DFT results

We ran r2SCAN+rVV10 on a Hf atom (in HHfI2O; bonded to O and 2 I, and to 2 O of the surface) of the adsorbed product of the step O-HfI3* + H2O → O-HfI2(OH)* + HI (earlier: HfI4 binds at O-H and loses I as HI) on α-cristobalite SiO$_{2}$(101) surface with 4.9 single silanol groups per nm² (coverage 0.61 per nm²) (remark: the product may have lower forms) and found that its bond length Hf-O is 1.97 Å, its shortest bond length Hf-I is 2.72 Å, its longest bond length Hf-I is 2.79 Å, its shortest bond length Hf-O (to the surface) is 1.92 Å, its longest bond length Hf-O (to the surface) is 2.31 Å and its height above the adsorbate-free surface's top heavy atom is 1.2 Å. When a Hf atom (in C13H17HfO; bonded to O and 10 C, and to 2 Ru of the surface) of reacted Hf(MeCp)2Me(OMe) (split into C13H17HfO (on Ru) and CH3 (on Ru)) on clean (0001) surface of ruthenium (coverage 0.63 per nm²) is calculated with r2SCAN+rVV10 (remark: other products may be lower), the bond length Hf-O is 2.03 Å, the shortest bond length Hf-C is 2.46 Å, the longest bond length Hf-C is 2.72 Å, the shortest bond length Hf-Ru (to the surface) is 2.68 Å, the longest bond length Hf-Ru (to the surface) is 3.24 Å and the height above the adsorbate-free surface's top heavy atom is 2.6 Å.